| Crystal | Symmetry | System | Method | Remark | Result |
|---|---|---|---|---|---|
| GePt$_{7}$ | Fm-3m, #225 | neutral Pt vacancy (next to 12 Pt), 32-atom cell | rMS-RPBEl | - | density of states within about 0.4 eV of the Fermi level 0.920 states/eV per atom |
| ordered W$_{0.375}$Mo$_{0.625}$ | Im-3m, #229 | - | DFT (r2SCAN) | - | density of states within about 0.4 eV of the Fermi level 0.531 states/eV per atom |
| TaNbC2 | P-1 | neutral C vacancy (site 3 of 5), 32-atom cell | DFT (r2SCAN) | - | density of states within about 0.4 eV of the Fermi level 0.347 states/eV per atom |
| NbS$_{3}$SeW | - | neutral Se antisite on the S site (site 2 of 3) in a sheet, 36-atom cell | DFT (r2SCAN) | - | density of states within about 0.4 eV of the Fermi level 0.399 states/eV per atom |
| C$_{3}$GeSi$_{8}$ | Pmm2, #25 | - | hybrid DFT (HSE06) | - | density of states within about 0.4 eV of the Fermi level 0.050 states/eV per atom |
| InZr$_{3}$ | P6$_{3}$/mmc, #194 | - | hybrid DFT (HSE06) | doubtful: the average over energy may be far from the value at the Fermi level itself, and can even change the other way | density of states within about 0.4 eV of the Fermi level 0.676 states/eV per atom |
| B$_{8}$Co$_{3}$Fe$_{5}$ | Pm, #6 | neutral B vacancy (site 7 of 8), 32-atom cell | DFT (r2SCAN) | - | density of states within about 0.4 eV of the Fermi level 0.556 states/eV per atom; spin polarisation near the Fermi level -44.40 %; net spin moment of the cell 15.63 μB; largest spin moment on one atom 2.067 μB |
| CoPdCuSn | P3m1 | Al substituting for Co, 1 in 9 | HSE12s | - | density of states within about 0.4 eV of the Fermi level 0.381 states/eV per atom |